Relaxed structures from a DFT study of interstitial O at the Ga core of the perfect 60° dislocation in GaAs (F-43m)

They can include metastable forms and reference structures, such as a clean host or a free molecule. Learned potentials proposed many of the starting structures, and made any amorphous part.

The defect in the dipole's cell (As288Ga288O), relaxed in r2SCAN:
577
Lattice="18.9511 -19.7375 -0.8986 22.6495 19.7375 0.508 0 0 16.0337" pbc="T T T"
As 23.01 -3.716 0.005
Ga 18.334 -2.882 -0.007
Ga 25.316 -2.881 0.001
Ga 23.179 -6.179 0.137
As 16.099 -3.757 0.085
As 20.652 -16.859 0.214
Ga 23.031 -16.026 0.209
As 23.192 -13.559 0.238
As 25.607 -10.278 0.228
Ga 20.928 -9.456 0.223
As 20.872 -6.996 0.161
As 27.955 -6.927 0.201
Ga 16.268 -6.196 0.224
As 30.333 -3.451 0.168
Ga 16.122 -16.037 0.282
As 16.275 -13.582 0.336
Ga 25.556 -12.769 0.251
Ga 18.581 -12.743 0.272
As 18.624 -10.287 0.27
Ga 27.954 -9.446 0.266
Ga 30.299 -6.006 0.264
Ga 14.071 -9.481 0.392
As 14.012 -7.059 0.395
Ga 11.646 -3.019 0.42
As 11.141 -0.644 0.387
As 11.786 -10.289 0.521
Ga 32.857 -2.741 0.507
Ga 9.475 -6.369 0.627
As 7.162 -7.047 0.732
As 9.472 -3.987 0.75
As 40.449 -0.441 0.657
Ga 35.864 0.451 0.729
As 33.397 -0.3 0.798
Ga 5.17 -2.855 0.881
As 36.452 2.868 0.86
Ga 1.214 0.443 1.046
Ga 32.208 3.956 1.025
Ga 34.449 7.043 0.975
As 5.71 -0.44 1.077
Ga 8.136 0.33 1.07
As 8.824 2.742 1.139
As 32.136 6.349 1.079
As 29.925 3.221 1.214
As 11.316 6 1.247
Ga 27.549 7.093 1.242
Ga 29.813 10.284 1.172
Ga 11.358 3.448 1.262
Ga 13.652 6.92 1.322
As 13.658 9.441 1.27
As 27.517 9.509 1.261
Ga 16.003 10.265 1.345
As 16.067 12.753 1.349
Ga 25.33 13.593 1.347
Ga 25.445 3.739 1.421
As 18.405 6.151 1.403
As 25.31 6.185 1.355
Ga 20.71 6.982 1.402
As 20.669 9.443 1.377
Ga 22.972 10.282 1.355
As 23.027 12.739 1.385
Ga 18.427 13.553 1.397
As 25.503 16.044 1.426
As 14.444 -0.546 1.54
As 16.252 2.833 1.456
As 23.208 2.861 1.497
Ga 18.554 3.685 1.484
As 18.63 16.016 1.454
Ga 21.004 16.861 1.468
As 28.112 -0.462 1.694
As 21.348 -0.445 1.732
Ga 16.673 0.384 1.661
Ga 23.599 0.421 1.704
As 19.517 -3.719 2.02
Ga 21.791 -2.884 1.978
Ga 29.869 1.014 2.038
As 26.599 -3.675 2.059
Ga 14.933 -2.93 2.072
Ga 28.965 -2.833 2.118
Ga 19.546 -16.021 2.227
Ga 22.043 -12.736 2.243
As 22.093 -10.271 2.23
Ga 24.423 -9.46 2.223
As 17.421 -7.014 2.229
As 24.384 -6.986 2.158
Ga 19.699 -6.173 2.158
Ga 26.711 -6.153 2.184
As 17.212 -16.88 2.267
As 19.714 -13.564 2.267
As 29.119 -10.321 2.29
Ga 17.486 -9.46 2.28
As 31.478 -6.893 2.302
Ga 15.188 -12.727 2.356
As 15.202 -10.293 2.382
Ga 12.873 -6.263 2.417
Ga 33.859 -6.136 2.448
As 12.751 -3.851 2.403
Ga 10.642 -9.516 2.548
As 34.036 -3.654 2.488
As 10.615 -7.119 2.604
Ga 36.472 -2.867 2.567
As 37.02 -0.44 2.666
Ga 39.389 0.423 2.666
Ga 6.074 -6.205 2.761
Ga 8.461 -3.094 2.796
As 6.159 -3.774 2.861
Ga 35.478 3.795 2.894
Ga 32.788 0.717 2.983
As 33.179 3.11 3.038
As 35.546 6.217 2.96
As 9.05 -0.727 3.096
As 2.275 -0.413 3.051
Ga 4.653 0.437 3.08
As 5.209 2.864 3.11
Ga 7.656 3.619 3.138
Ga 30.994 7.124 3.103
As 7.762 6.111 3.161
As 28.698 6.37 3.24
Ga 10.141 6.887 3.231
As 30.967 9.525 3.153
As 12.668 2.704 3.305
Ga 28.747 3.978 3.259
Ga 12.489 10.314 3.254
Ga 26.391 10.312 3.287
As 26.424 12.747 3.335
Ga 13.145 0.233 3.422
As 26.608 2.902 3.419
Ga 14.988 3.634 3.418
As 14.879 6.12 3.35
As 21.882 6.159 3.411
Ga 17.206 6.964 3.394
Ga 24.16 7.009 3.364
As 17.18 9.441 3.36
As 24.111 9.458 3.352
Ga 19.508 10.263 3.381
As 19.572 12.729 3.401
Ga 21.901 13.565 3.4
Ga 24.434 16.893 3.446
O 30.935 0.564 3.454
As 19.764 2.857 3.514
Ga 22.038 3.702 3.489
As 22.098 16.024 3.466
As 17.896 -0.447 3.713
Ga 20.155 0.41 3.702
Ga 26.994 0.456 3.717
As 24.774 -0.442 3.756
As 23.01 -3.714 4.012
Ga 18.336 -2.88 4.003
Ga 25.313 -2.874 4.015
Ga 23.179 -6.176 4.146
As 16.101 -3.754 4.094
As 20.652 -16.858 4.225
Ga 23.031 -16.025 4.219
As 23.193 -13.558 4.247
As 25.609 -10.276 4.238
Ga 20.93 -9.454 4.232
As 20.873 -6.994 4.17
As 27.962 -6.923 4.211
Ga 16.271 -6.193 4.234
As 30.363 -3.438 4.19
Ga 16.144 -16.029 4.29
As 16.286 -13.577 4.345
Ga 25.557 -12.767 4.26
Ga 18.588 -12.738 4.28
As 18.626 -10.284 4.279
Ga 27.956 -9.442 4.276
Ga 30.307 -5.993 4.276
Ga 14.075 -9.474 4.402
As 14.015 -7.054 4.403
Ga 11.645 -3.017 4.429
As 11.139 -0.642 4.396
As 11.791 -10.277 4.529
Ga 32.943 -2.76 4.497
Ga 9.476 -6.367 4.636
As 7.162 -7.045 4.741
As 40.435 -0.433 4.68
Ga 36.083 0.432 4.726
As 9.471 -3.985 4.758
As 33.763 -0.405 4.829
Ga 5.171 -2.855 4.891
As 36.492 2.872 4.867
Ga 34.452 7.057 4.984
As 5.712 -0.439 5.087
Ga 8.138 0.33 5.079
Ga 1.205 0.443 5.063
As 8.825 2.743 5.148
Ga 32.121 4.013 5.066
As 32.135 6.393 5.088
As 29.88 3.186 5.21
Ga 29.815 10.285 5.183
Ga 11.358 3.449 5.271
As 11.316 6 5.256
Ga 13.652 6.921 5.331
Ga 27.552 7.098 5.278
As 13.658 9.442 5.28
As 27.518 9.513 5.281
Ga 30.429 0.827 5.384
Ga 25.449 3.74 5.413
As 18.405 6.151 5.412
As 25.312 6.188 5.363
Ga 20.71 6.982 5.41
As 20.669 9.444 5.386
Ga 16.003 10.268 5.356
Ga 22.973 10.282 5.364
As 23.027 12.739 5.394
As 16.065 12.756 5.364
Ga 18.425 13.555 5.409
Ga 25.33 13.593 5.356
As 25.503 16.045 5.435
As 14.444 -0.545 5.549
As 16.252 2.834 5.465
As 23.211 2.861 5.506
Ga 18.554 3.685 5.494
As 18.626 16.02 5.473
Ga 21.001 16.868 5.481
As 21.356 -0.442 5.75
As 28.325 -0.33 5.696
Ga 16.673 0.385 5.67
Ga 23.61 0.42 5.734
As 19.519 -3.718 6.029
Ga 21.794 -2.882 5.988
As 26.605 -3.654 6.058
Ga 14.933 -2.929 6.08
Ga 28.939 -2.741 6.085
Ga 19.548 -16.02 6.241
As 22.096 -10.268 6.238
Ga 24.426 -9.453 6.231
As 17.422 -7.014 6.238
As 24.391 -6.977 6.165
Ga 19.699 -6.172 6.167
Ga 26.717 -6.134 6.187
As 17.216 -16.88 6.282
As 19.716 -13.562 6.277
Ga 22.045 -12.733 6.253
As 29.12 -10.321 6.299
Ga 17.485 -9.46 6.288
As 31.478 -6.892 6.313
Ga 15.182 -12.731 6.362
As 15.201 -10.296 6.39
Ga 12.872 -6.262 6.426
As 12.751 -3.85 6.412
Ga 33.857 -6.134 6.469
As 34.024 -3.655 6.533
Ga 10.641 -9.516 6.557
As 10.615 -7.119 6.614
Ga 36.462 -2.867 6.589
As 37.037 -0.445 6.747
Ga 39.396 0.421 6.717
Ga 32.506 0.692 6.664
Ga 6.074 -6.204 6.771
Ga 8.461 -3.094 6.805
As 6.158 -3.774 6.87
Ga 35.448 3.781 6.881
As 33.164 3.048 6.991
As 35.541 6.206 6.96
As 9.049 -0.727 7.106
As 2.275 -0.413 7.063
Ga 4.653 0.437 7.09
As 5.209 2.864 7.12
Ga 7.656 3.619 7.147
Ga 30.989 7.129 7.118
Ga 28.754 3.918 7.221
As 7.762 6.111 7.17
Ga 10.141 6.888 7.24
As 30.965 9.528 7.168
As 12.668 2.704 7.313
As 28.711 6.326 7.259
Ga 12.488 10.316 7.263
Ga 26.389 10.318 7.3
As 26.423 12.751 7.346
Ga 13.144 0.233 7.43
As 26.595 2.922 7.428
Ga 14.987 3.635 7.426
As 14.879 6.121 7.359
As 21.881 6.161 7.419
Ga 17.206 6.965 7.403
Ga 24.159 7.007 7.371
As 17.18 9.442 7.37
As 24.112 9.458 7.361
Ga 19.509 10.263 7.39
As 19.572 12.729 7.411
Ga 21.901 13.566 7.409
As 19.765 2.858 7.522
Ga 22.038 3.705 7.494
As 22.098 16.024 7.476
Ga 24.434 16.892 7.456
As 17.894 -0.447 7.722
Ga 20.152 0.41 7.711
Ga 27.101 0.512 7.653
As 24.864 -0.419 7.754
As 23.02 -3.704 8.02
Ga 18.336 -2.881 8.011
Ga 25.324 -2.859 8.016
As 16.1 -3.755 8.102
As 20.654 -16.858 8.237
Ga 23.032 -16.024 8.229
As 25.609 -10.275 8.246
Ga 20.93 -9.452 8.24
As 20.877 -6.99 8.178
As 27.959 -6.919 8.216
Ga 16.269 -6.195 8.242
Ga 23.184 -6.168 8.152
As 30.33 -3.429 8.176
Ga 16.121 -16.037 8.293
As 23.194 -13.558 8.256
Ga 25.557 -12.766 8.269
Ga 18.582 -12.741 8.288
As 18.626 -10.285 8.287
Ga 27.955 -9.439 8.283
Ga 30.298 -5.984 8.278
As 16.277 -13.582 8.351
Ga 14.071 -9.48 8.409
As 14.013 -7.058 8.411
Ga 11.645 -3.017 8.437
As 11.139 -0.642 8.403
As 11.787 -10.289 8.536
Ga 32.861 -2.721 8.507
Ga 9.476 -6.367 8.645
As 40.454 -0.441 8.708
As 33.429 -0.287 8.704
Ga 35.87 0.449 8.702
As 7.162 -7.044 8.752
As 9.472 -3.986 8.767
Ga 5.17 -2.856 8.901
As 36.456 2.866 8.862
Ga 32.147 3.959 9.024
Ga 34.446 7.042 8.985
As 5.709 -0.439 9.098
Ga 8.135 0.33 9.088
Ga 1.216 0.443 9.081
As 32.135 6.351 9.085
As 8.824 2.743 9.157
As 29.903 3.128 9.192
Ga 29.813 10.287 9.194
Ga 11.358 3.449 9.28
As 11.316 6 9.265
Ga 13.651 6.921 9.34
Ga 27.556 7.092 9.271
As 13.658 9.443 9.289
As 27.519 9.509 9.288
Ga 25.441 3.743 9.425
As 18.404 6.152 9.421
As 25.313 6.19 9.372
Ga 20.71 6.983 9.419
As 20.668 9.444 9.395
Ga 16.003 10.266 9.367
Ga 22.973 10.282 9.373
As 23.026 12.739 9.404
As 16.067 12.753 9.377
Ga 18.426 13.553 9.42
Ga 25.33 13.594 9.368
As 25.502 16.044 9.446
As 16.251 2.833 9.473
As 23.208 2.861 9.512
Ga 18.553 3.686 9.501
As 18.626 16.016 9.488
Ga 21.001 16.862 9.493
As 14.442 -0.547 9.557
As 21.371 -0.44 9.746
As 28.275 -0.357 9.743
Ga 16.669 0.384 9.676
Ga 23.632 0.421 9.712
As 19.521 -3.717 10.036
Ga 21.795 -2.88 9.992
As 26.606 -3.655 10.065
Ga 14.932 -2.931 10.088
Ga 28.951 -2.767 10.112
Ga 30.253 0.914 10.088
Ga 19.537 -16.023 10.245
As 22.095 -10.269 10.246
Ga 24.425 -9.453 10.239
As 17.423 -7.014 10.246
As 24.39 -6.977 10.173
Ga 19.7 -6.171 10.174
Ga 26.716 -6.135 10.195
As 17.198 -16.884 10.283
As 19.711 -13.564 10.284
Ga 22.041 -12.734 10.26
As 29.119 -10.318 10.306
Ga 17.485 -9.46 10.296
As 31.475 -6.884 10.315
Ga 15.182 -12.73 10.37
As 15.201 -10.296 10.397
Ga 12.871 -6.265 10.433
As 12.75 -3.853 10.42
Ga 33.851 -6.116 10.468
As 34.008 -3.629 10.516
Ga 10.641 -9.522 10.563
As 10.615 -7.123 10.621
Ga 36.444 -2.858 10.59
As 36.942 -0.425 10.701
Ga 39.337 0.421 10.697
Ga 6.074 -6.207 10.781
Ga 8.462 -3.095 10.813
Ga 32.553 0.726 10.807
As 6.16 -3.776 10.879
Ga 35.462 3.786 10.889
As 33.171 3.08 11.007
As 35.54 6.209 10.968
As 9.052 -0.729 11.113
As 2.277 -0.414 11.08
Ga 4.655 0.437 11.104
As 5.209 2.864 11.13
Ga 30.998 7.113 11.112
Ga 7.656 3.62 11.156
Ga 28.758 3.922 11.199
As 7.762 6.112 11.179
Ga 10.141 6.889 11.248
As 30.967 9.515 11.171
As 12.668 2.703 11.321
As 28.714 6.326 11.257
Ga 12.488 10.321 11.27
Ga 26.392 10.311 11.308
Ga 13.143 0.232 11.439
As 26.598 2.917 11.433
Ga 14.987 3.634 11.435
As 14.878 6.12 11.367
As 21.882 6.159 11.427
Ga 17.206 6.964 11.413
Ga 24.16 7.008 11.379
As 17.18 9.441 11.38
As 24.112 9.457 11.369
Ga 19.508 10.263 11.4
As 19.571 12.729 11.422
As 26.425 12.745 11.354
Ga 21.9 13.564 11.419
As 19.764 2.857 11.529
Ga 22.037 3.703 11.501
As 22.097 16.022 11.489
Ga 24.432 16.892 11.466
As 17.895 -0.448 11.724
Ga 20.154 0.409 11.707
Ga 27.035 0.496 11.691
As 24.816 -0.434 11.768
As 23.015 -3.71 12.028
Ga 18.336 -2.881 12.018
Ga 25.319 -2.87 12.022
As 16.1 -3.756 12.11
As 20.642 -16.86 12.242
Ga 23.025 -16.026 12.236
Ga 20.929 -9.454 12.248
As 20.875 -6.993 12.186
As 27.958 -6.922 12.224
Ga 16.269 -6.196 12.25
Ga 23.181 -6.173 12.161
As 30.335 -3.436 12.198
Ga 16.124 -16.037 12.302
As 23.19 -13.559 12.264
Ga 25.555 -12.767 12.276
Ga 18.58 -12.742 12.296
As 18.624 -10.286 12.295
As 25.608 -10.276 12.253
Ga 27.954 -9.441 12.291
Ga 30.299 -5.993 12.289
As 16.276 -13.582 12.36
Ga 14.07 -9.481 12.417
As 14.013 -7.059 12.419
Ga 11.645 -3.019 12.445
As 11.139 -0.644 12.414
As 11.786 -10.29 12.545
Ga 32.872 -2.741 12.519
Ga 9.475 -6.371 12.653
As 40.404 -0.432 12.7
Ga 35.902 0.443 12.731
As 7.163 -7.053 12.759
As 9.471 -3.989 12.775
As 33.49 -0.32 12.774
Ga 5.173 -2.856 12.908
As 36.462 2.865 12.874
Ga 32.137 3.971 13.04
Ga 34.447 7.042 12.994
As 5.719 -0.441 13.104
Ga 8.143 0.33 13.095
Ga 1.187 0.443 13.082
As 32.133 6.358 13.096
As 8.826 2.743 13.165
As 29.897 3.123 13.186
Ga 29.816 10.276 13.199
Ga 11.359 3.449 13.288
As 11.317 6.001 13.272
Ga 13.652 6.922 13.347
Ga 27.561 7.077 13.28
As 13.658 9.445 13.295
As 27.522 9.497 13.296
Ga 25.445 3.744 13.43
As 18.405 6.149 13.429
As 25.312 6.189 13.38
Ga 20.709 6.98 13.426
As 20.669 9.441 13.403
Ga 16.001 10.274 13.372
Ga 22.972 10.28 13.381
As 23.029 12.736 13.411
As 16.06 12.765 13.379
Ga 18.421 13.561 13.426
Ga 25.33 13.593 13.372
As 16.251 2.832 13.481
As 23.209 2.861 13.521
Ga 18.553 3.683 13.509
As 18.613 16.027 13.49
As 25.506 16.043 13.451
Ga 20.989 16.867 13.499
As 14.444 -0.547 13.564
As 28.258 -0.367 13.749
Ga 16.672 0.383 13.682
Ga 23.595 0.418 13.72
As 21.346 -0.446 13.753
As 19.518 -3.72 14.045
Ga 21.792 -2.885 14.001
As 26.599 -3.662 14.075
Ga 14.932 -2.931 14.096
Ga 28.94 -2.778 14.123
Ga 30.247 0.9 14.055
Ga 24.424 -9.457 14.248
As 24.388 -6.981 14.182
Ga 19.698 -6.174 14.182
Ga 26.715 -6.143 14.205
As 17.196 -16.884 14.296
Ga 19.536 -16.023 14.256
As 19.71 -13.565 14.293
Ga 22.041 -12.736 14.269
As 22.093 -10.27 14.254
As 29.119 -10.321 14.314
Ga 17.484 -9.462 14.305
As 17.421 -7.016 14.254
As 31.476 -6.891 14.324
Ga 15.182 -12.731 14.379
As 15.2 -10.297 14.406
Ga 12.871 -6.266 14.442
As 12.75 -3.854 14.428
Ga 33.851 -6.12 14.481
As 34.004 -3.631 14.539
Ga 10.64 -9.523 14.572
As 10.614 -7.125 14.63
Ga 36.442 -2.859 14.603
As 36.934 -0.425 14.742
Ga 39.334 0.422 14.721
Ga 6.074 -6.206 14.786
Ga 8.462 -3.095 14.821
Ga 32.533 0.727 14.82
As 6.16 -3.776 14.886
Ga 35.471 3.787 14.899
As 33.178 3.071 15.007
As 35.539 6.209 14.979
As 9.052 -0.729 15.123
As 2.277 -0.415 15.07
Ga 4.655 0.437 15.102
As 5.208 2.864 15.134
Ga 30.999 7.107 15.127
Ga 7.656 3.619 15.163
Ga 28.757 3.894 15.213
As 7.762 6.111 15.186
As 30.966 9.51 15.183
As 12.668 2.703 15.33
As 28.717 6.306 15.269
Ga 10.141 6.888 15.256
Ga 12.488 10.315 15.278
Ga 26.389 10.316 15.309
Ga 13.146 0.232 15.447
As 26.591 2.912 15.447
Ga 14.988 3.634 15.443
As 14.879 6.12 15.375
As 21.88 6.159 15.435
Ga 17.206 6.964 15.419
Ga 24.158 7.006 15.388
As 17.18 9.441 15.383
As 24.112 9.456 15.377
Ga 19.508 10.262 15.405
As 19.572 12.728 15.423
As 26.424 12.749 15.359
Ga 21.901 13.564 15.423
As 19.764 2.856 15.538
Ga 22.037 3.703 15.511
As 22.1 16.021 15.486
Ga 24.435 16.891 15.469
As 17.891 -0.449 15.735
Ga 20.148 0.408 15.721
Ga 26.981 0.488 15.668
As 24.777 -0.448 15.764
